Computed values

compound; symmetry; case; method; result
Hf2ZrC2N; P3m1; (11-20) surface, 9.8 Å film; MS-B86bl; work function 3.00 eV
orthorhombic Cd₂Zn₃S₂Se₃(100) surface; #44; 8.0 Å thick; HISS; electron affinity 3.64 eV